Crystal & Symmetry & System & Method & Remark & Substitution energy [eV] \\
\hline
HfTi5Nb2N8 & I4/mmm & Mo substituting for Ti (site 1 of 2), 1 in 10 & DFT (r2SCAN) & - & 3.1 \\
akimotoite (MgSiO3) & R-3 & Te substituting for Si, 1 in 8 & DFT (LDA) & doubtful: it includes the strain energy of another functional's geometry & 8.0 \\
Al5CoNb & P4/mmm & substitutional Ir impurity at the Co site, 1 in every 4 substituted & MACE-MPA-0 (machine-learned potential) & - & -0.7 \\
Zr2MoSi2 & P4/mbm & Ga substituting for Si, 1 in 12 & hybrid DFT (HSE06) & - & 0.9 \\
Zr2N2Te & P6_3/mmc & substitutional As impurity at the Te site, 1 in every 6 substituted & DFT (r2SCAN) & - & 0.6 \\
NiBa2P & R3m & substitutional La impurity at the Ba site (site 2 of 2), 1 in every 14 substituted & r²SCAN+SOC & doubtful: it includes the strain energy of another functional's geometry & -0.4 \\
TlNaFr2Cl6 & Fm-3m & substitutional Li impurity at the Na site, 1 in every 4 substituted & DFT (r2SCAN) & - & 0.3 \\
Ga2AgLiS4 & I-4 & substitutional Zn impurity at the Ag site, 1 in every 4 substituted & SevenNet-l3i5+D3(BJ) (machine-learned potential) & - & -0.6 \\